Compound  Space group  System  Method  Remark  Result
monoclinic ZrO2  P2_1/c  complex of substitutional aluminum on the zirconium site and substitutional tantalum on the zirconium site, charge +1, spin 1/2, about C1 symmetry, nucleus: Al with 6 O at 1.85 to 2.07 Å, part of the defect, 2.07 Å from the atom with the most spin  PBEsol on HSE06 geometries  a lower, rearranged state exists; the sign means little, as η is near 1  quadrupole coupling eQVzz/h of ²⁷Al -5.18 MHz
amorphous Ga-Zn oxide (Ga:Zn = 1:2)  -  O atom (bonded to 2 Ga and 1 Zn; 2.87 Å from the defect) at an O vacancy holding one H (charge -1; as H on metal; the missing O was bonded to 1 Ga and 2 Zn; nearest metals Zn at 1.5 Å, Ga at 1.6 Å, Zn at 1.9 Å, Ga at 3.2 Å and Zn at 3.2 Å)  r2SCAN  not checked against measurements; a learned potential made the glass; metals trap two of the electrons, and in HSE06 such forms are almost never as stable as charge +1; without the cell's charged background, about 0.2 eV higher per unit of positive charge; with the core hole its sign may differ  initial-state O 1s binding-energy shift (relative to its element's mean in the defect-free film) -0.13 eV; initial-state O 1s binding-energy shift (relative to the same atom without the defect) -0.20 eV
a-Ga2O3  -  O vacancy holding one H (charge 0; as H on metal; the missing O was bonded to 3 Ga; nearest metals Ga at 1.6 Å, Ga at 1.8 Å, Ga at 2.3 Å, Ga at 3.3 Å and Ga at 3.7 Å)  LAK on r²SCAN geometries  not checked against measurements; a learned potential made the glass; this form is never the stable one in HSE06  standard deviation of the whole ESR pattern from In, Ga and H hyperfine splittings 118.5 mT; standard deviation of the whole ESR pattern from In, Ga and H hyperfine splittings (without the nucleus that adds most) 8.3 mT; participation ratio of the spin (as a share of a cell of about 180 atoms) 0.028
NbB2  P6/mmm  substitutional lanthanum on the niobium site  PBEsol on r²SCAN geometries  not checked against measurements  solution energy (against bulk La and bulk Nb) 3.83 eV
rock salt AlN with Ga on 12.5% of the cation sites and Lu on 12.5% of the cation sites  -  stress-free, one quasi-random Al36Ga6Lu6N48 cell  HSE06 on r²SCAN+rVV10 geometries  this method missed its lab check  calculated band gap (counting any defect levels) 4.11 eV
gas-phase protolytic release of cyclopentadiene from CpTa(CO)4 by HCOOH, leaving Ta(HCOO)(CO)4  -  -  transition-state theory with Eckart tunneling on ωB97M-V//ωB97X-D3(BJ)  this method missed its lab check on rates  log10 of the reaction probability per collision (100 °C, high-pressure limit) -27.1; log10 of the reaction probability per collision (200 °C, high-pressure limit) -22.7; log10 of the reaction probability per collision (300 °C, high-pressure limit) -19.8; log10 of the reaction probability per collision (400 °C, high-pressure limit) -17.7
Ge  -  bismuth-vacancy complex, at the measured lattice, charge -2, spin 1/2, about Cs symmetry, nucleus: Bi with 4 Ge at 2.73 to 3.20 Å, part of the defect, 3.29 Å from the atom with the most spin  HSE06  probably depends on the cell's size; sensitive to the k-mesh; the isotropic part lacks core polarization  principal ²⁰⁹Bi hyperfine value (smallest in size) -25.2 MHz; principal ²⁰⁹Bi hyperfine value (middle in size) -35.7 MHz; principal ²⁰⁹Bi hyperfine value (largest in size) -40.4 MHz
amorphous In-Ga-Zn-O (In:Ga:Zn = 2:3:1)  -  Zn atom (bonded to 4 O at 1.85 to 2.02 Å), quenched, defect-free, sample ID 7  LAK on r²SCAN geometries  such values missed their lab check; a learned potential made the glass  quadrupole coupling C_Q of ⁶⁷Zn -18.7 MHz
SiO2-covered GaN(1-100)  -  Si atom (bonded to 3 O at 1.57 to 1.85 Å and 1 N at 1.79 Å; 2.2 Å from the defect's centre; 0.7 Å into the amorphous SiO2 from the interface) at an O vacancy (charge +2; 1.4 Å into the amorphous SiO2 from the interface) in a stack  PBEsol ΔSCF on HSE06 geometries  atoms' shifts narrowly missed their lab check; one small model of the interface; the frozen core made Si's shifts 12% too large in test molecules  final-state (screening) part of the Si 2p shift (relative to the mean line inside the amorphous SiO2 without the defect) -0.85 eV
one Y atom adsorbed on bare β-Mo2N-type tetragonal W2N(001)  -  -  r²SCAN+rVV10  this method missed its lab check on barriers; the slab's magnetism may be an artefact; the surface is metastable, as it has a lower form  hopping diffusion barrier in the easiest direction 0.958 eV
SiO2(101) (α-cristobalite, 4.9 single silanols/nm²)  -  band of the O-H stretch of hydrogen-bonded OH bonded to Si (one mode per cell) at the reacting site after the step O-Ru(C5H5)* + H2O → O-Ru(OH)* + CpH (earlier: RuCp2 binds at O-H and loses Cp as CpH), cell covering 1.6 square nanometres  rev-vdW-DF2  not checked against measurements; the product may have lower forms  infrared intensity (per cell, field normal to the surface) 53 km/mol
clean Cu(111) surface  -  one impact of a neutral 5 eV F atom, target at 0 K, bombarded at normal incidence, line of incidence 0.71 and 1.90 Å from two Cu atoms in the top surface plane, depth zero at the highest host atom, negative on the vacuum side  r²SCAN molecular dynamics  one trajectory, not a mean  distance from the projectile to its nearest atom (at 1.1 fs) 2.85 Å; distance from the projectile to its nearest atom (at 8.3 fs) 2.24 Å; distance from the projectile to its nearest atom (at 15.1 fs) 1.64 Å; distance from the projectile to its nearest atom (at 21 fs) 1.36 Å; distance from the projectile to its nearest atom (at 25.5 fs) 1.57 Å; distance from the projectile to its nearest atom (at 35 fs) 1.77 Å
Pt(111) clean surface  -  reaction Cl* + H* → HCl (ligand's removal by adsorbed hydrogen; following HCl → Cl* + H*), cell cross-section 1.07 nm² parallel to the surface  transition-state theory on RPBE//r²SCAN+rVV10  not checked against measurements; its electronic state is in doubt; the products lie above the transition state  log10 of the rate constant of crossing the barrier in s⁻¹ (from the start of the path, 100 °C) 8.1; log10 of the rate constant of crossing the barrier in s⁻¹ (from the start of the path, 200 °C) 9.3; log10 of the rate constant of crossing the barrier in s⁻¹ (from the start of the path, 300 °C) 10.1; log10 of the rate constant of crossing the barrier in s⁻¹ (from the start of the path, 400 °C) 10.6
reaction of the OH⁻ anion with Si(OH)2F–OSiH3 (model compound for SiO2) that cleaves the Si–O linkage in water  -  1 M etchant, 6 more waters treated explicitly, associative channel  LC-ωPBE-D3(BJ)/SMD//B3LYP-D4  this method missed its lab check  Gibbs energy barrier at 25 °C (largest rise from the reactants or any minimum reached first) 57.4 kJ/mol; log10 of the Eyring rate per bond in s⁻¹ (25 °C, 1 mol/L of etchant) 2.7
extra Ag atom in ordinary-density amorphous SiO2 built by bond switching  -  q = +2, midgap Fermi level, mean over the most stable site in each supercell  HSE06 on r²SCAN geometries  not checked against measurements; the glass is a bond-switching model; an electronic state is unsure  solution energy (against a free Ag atom) 3.58 eV
Cl-for-Co substitution at the fluorite CoSi2 Σ3 (112)[1-10] STGB  -  solute at the most compressed Co site of the GB, 1 atom per 1.04 nm²  r2SCAN  not checked against measurements  segregation energy from a substitutional site in bulk CoSi2 (negative if bound) 0.70 eV
reaction AlH(iPr-amd)* → AlH* + iPr-amd* on Co(0001)  -  iPr-amd: N,N'-diisopropylacetamidinate  r²SCAN+rVV10//rev-vdW-DF2  this method puts whole depositions too far uphill; its magnetic state may differ from rev-vdW-DF2's  reaction energy (each species adsorbed separately) -0.07 eV
GaP  -  phosphorus vacancy defect, total magnetization (μB): 0 for q = +3, 1 for q = +2  HSE06  one charge is never the lowest (negative U); such energies were too low in their lab check  vertical emission energy if radiative (electron capture at charge +3) 1.63 eV; vertical photoionization energy (hole release from charge +3) 0.63 eV
hydrogenated amorphous silicon carbonitride (SiCN:H) with 21% H (modelled as Si46N32C26H28)  -  reaction Si-H + HBr → Si-Br + H2 of one molecule with one Si-H bond, at one 1.5 Å bond picked as typical, with the attacked Si bonded to H at 1.50, C at 1.78, C at 1.82 and C at 1.97 Å, and the leaving H to 1 Si  transition-state theory on r²SCAN+rVV10  not checked against measurements; the glass is a bond-switching model; other bonds change too; no tunnelling or back reaction  log10 of the prefactor in s⁻¹ (including the zero-point term, 25 °C) 12.2; log10 of the prefactor in s⁻¹ (including the zero-point term, 400 °C) 12.4; log10 of the prefactor in s⁻¹ (including the zero-point term, 900 °C) 12.6
O vacancy in the near-interface region of amorphous Al2O3 on a single MoS2 layer  -  distance to interface 1 = 3.7 Å, in a-Al2O3, Al coordination number 3  HSE06+D3(BJ)  one site in one model; one charge is only metastable; includes a wider rearrangement of the stack; the defect moves or rebonds away from this site; not converged with the cell's size; a lower structure may be missing; this method missed its lab check  transition level above valence band of monolayer MoS2 (+2/+1) 3.81 eV; transition level below conduction band of monolayer MoS2 (+2/+1) -1.69 eV; transition level above valence band of amorphous Al2O3 (+2/+1) 4.52 eV; transition level below conduction band of amorphous Al2O3 (+2/+1) 0.92 eV; transition level above valence band of monolayer MoS2 (+2/0) 3.16 eV; transition level below conduction band of monolayer MoS2 (+2/0) -1.04 eV
amorphous Si3N4 with NH2 and NH surface densities of 4.3 and 4.3 nm⁻²  -  etch step (*N)2(*NH)Si(NH2) + HF(g) + H2O(g) → (*N)2(*NH)SiF + H2O(g) + NH3(g) (HF replacing NH2, with H2O as the proton's relay), Si site, reactant r(Si-N) = 1.71, 1.71, 1.81, 1.85 Å, rupture of the 1.71 Å bond, A_cell = 1.16 nm²  r²SCAN+rVV10  this method missed its lab check on barriers; a higher saddle may lie on the way; its edge-sharing tetrahedra may be unusually reactive; one patch of a glass that a learned potential made; one site of one small amorphous model; the saddle covers only part of the step; the surface is metastable, as it has a lower form  activation barrier (from the adsorbed state) 1.13 eV; transition-state energy (relative to the separated reactants) -0.61 eV; reverse barrier (from the adsorbed products) 1.42 eV
Rh  Fm-3m  random distribution of In on the Rh sublattice, 12.0 defects per 100 lattice sites  LDA on PBEsol geometries  -  density of states at the Fermi level 1.2 states/(eV atom)
the transition state of the gas-phase protolysis SiHCl2CH3 + HCl → SiHCl3 + CH4  -  singlet path  ωB97X-D3(BJ)  -  magnitude of the imaginary frequency 585 cm-1; Si-H distance (additional bond between the two reactants) 1.79 Å; Si-H Mayer bond order (additional bond between the two reactants) 0.17; total Hirshfeld charge on the first reactant's atoms 0.19 e
α-Al2O3  R-3c  C on Al's site next to Mg on Al's site, charge +2, spin 1, about C1 symmetry, nucleus: O with 4 Al at 1.86 to 2.03 Å, 2.5 Å from the atom with the most spin  HSE06  the sign means little, as η is near 1  quadrupole coupling eQVzz/h of ¹⁷O 0.93 MHz; field-gradient asymmetry η 0.91
bare Ru(10-10)  -  ordered monolayer of the amine C6H7N (R-NH2 → RNH2*, R = phenyl), 3.49 molecules per nm², 2 per cell  rev-vdW-DF2  a ring has leant over, and binds through its carbons  mean number of bonds to the surface 3 per molecule; mean bond length from the molecule's N to the surface's Ru 2.23 Å; mean bond length from the molecule's C to the surface's Ru 2.31 Å
the gas-phase ligand exchange SiBr4 + Al(C2H5)3 → SiBr3CH2CH3 + Al(C2H5)2Br  -  -  ωB97M-V//ωB97X-D3(BJ)  not checked against measurements  reaction enthalpy at 298 K -125.1 kJ/mol; Gibbs energy of reaction at 100 °C and 1 bar -131.0 kJ/mol; Gibbs energy of reaction at 200 °C and 1 bar -132.8 kJ/mol; Gibbs energy of reaction at 300 °C and 1 bar -134.6 kJ/mol; Gibbs energy of reaction at 400 °C and 1 bar -136.5 kJ/mol
amorphous Ta4N with one Ta atom replaced by Hf  -  avg. over sites  r2SCAN  not checked against measurements; a learned potential made the glass; some hops don't start from their lowest state; sites were chosen for an easy hop of the host's atom  binding energy to a neighbouring Ta vacancy (positive if they attract) 0.32 eV; barrier to hop into a neighbouring Ta vacancy 0.37 eV; activation energy of the vacancy hop relative to Ta's own (barrier difference less binding) -0.78 eV
ZnO  -  substitutional rhodium on the zinc site, charge 0, spin 3/2, about C3v symmetry, nucleus: O with 4 Zn at 1.96 to 1.98 Å, 4.99 Å from the atom with the most spin, mean of 3 alike  r²SCAN on HSE06 geometries  -  quadrupole coupling eQVzz/h of ¹⁷O 0.24 MHz; net spin on the atom (in its Voronoi cell) 0.003 electrons
chlorine substituting for oxygen in amorphous InGaZnO4 with a low density of 4.75 g/cm³  -  mean of the values at the individual sites  DD-PBE0  a learned potential made the glass; not checked against measurements; the sites that gave a value needn't be typical  Fermi level, counted upwards from the conduction band minimum, at which the ion takes two electrons and parts into a neutral O vacancy and a distant ion (charge +1) -0.59 eV
MoO2(acac)2 adsorbed on Mo(321) precovered with 5.4 CH3 per nm²  -  1.67 nm² cell, acac: acetylacetonate  rev-vdW-DF2  the layer rearranges into a higher form than its reference, and a lower one may exist; the search may have missed a lower arrangement of the layer  longest C-O bond length within the adsorbate 1.39 Å
wurtzite AlN  P63mc  Mg on Al's site next to Ti on Al's site, charge +1, spin 1/2, about Cs symmetry, nucleus: Al with 4 N at 1.87 to 1.91 Å, 1.91 Å from the atom with the most spin, mean of 2 alike  HSE06  the isotropic part lacks core polarization  principal ²⁷Al hyperfine value (smallest in size) -24.2 MHz; principal ²⁷Al hyperfine value (middle in size) -26.7 MHz; principal ²⁷Al hyperfine value (largest in size) -27.6 MHz
a single Bi adatom on monolayer 1T-PtSe2  -  -  transition-state theory on rev-vdW-DF2 with r²SCAN+rVV10's prefactor  the same calculation in r2SCAN+rVV10 missed its lab check on barriers; assumes that the spin changes freely along the path; only a scale, as the barrier is under 3 kT  rate per path of hopping in the easiest direction (250 °C) 2e+11 s⁻¹; rate per path of hopping in the easiest direction (400 °C) 3.6e+11 s⁻¹